DFT results

## Co2Ni2As3P (space group Pmm2)
PET-OMat-S (machine-learned potential) results
remark: doubtful: the cell and its end members may not have kept one structure
energy of mixing from CoNiAs2 and CoNiP2 in the Pmma structure: 8.135 meV/atom